Calculations on Fm-3m Rh(110) deposited on Pm-3m LaAlO3(110) with r2SCAN+rVV10 (remark: this method failed a lab check: work of separation) yield a W_sep of 1.75 J/m². With r2SCAN+rVV10, we obtain for Pt(001) on K-ended KMgF3(001) (cubic perovskite structure) (remark: this method failed a lab check: a work of adhesion's change between two substrates) a W_sep of 0.41 J/m², an interfacial work of adhesion (bounded above by 2γ of the metal) of 0.41 J/m² and a θc of 147 deg. Calculations on Cmcm Nb2B3(010) deposited on P63/mmc Ti3SiC2(0001) with r2SCAN+rVV10 yield a W_sep of 4.64 J/m², a minimum interfacial distance of 2.55 Å and a ΔΦ (film relative to the substrate) of -0.89 eV. Calculations on Im-3m Nb(100) deposited on Pm-3n Nb3Pt(100) with r2SCAN+rVV10 yield a W_sep of 4.39 J/m², a minimum interfacial distance of 2.50 Å and a ΔΦ (film relative to the substrate) of -0.17 eV. With r2SCAN+rVV10, we obtain for Fm-3m CeO2(111) deposited on Cmcm DyCl3(021) a W_sep of 0.52 J/m², a minimum interfacial distance of 2.27 Å and an interfacial dipole energy of -1.30 eV. Calculations on R-3m RbHoSe2(10-14) deposited on F-43m GaSb(110) with r2SCAN+rVV10 yield a W_sep of 0.43 J/m², a minimum interfacial distance of 2.54 Å and an interfacial dipole energy of -1.15 eV. Calculations on B-terminated ZrB2(0001) (aluminium diboride type) covered by Cu(111) with r2SCAN+rVV10 yield a W_sep of 4.13 J/m², an interfacial work of adhesion (bounded above by 2γ of the metal) of 3.71 J/m², a θc of 0 deg and an interface spacing of 1.84 Å. With r2SCAN+rVV10, we obtain for TiSi2(001) (C54 structure) covered by Pb(111) a W_sep of 1.31 J/m², an interfacial work of adhesion (bounded above by 2γ of the metal) of 0.93 J/m², a θc of 0 deg and an interface spacing of 2.66 Å.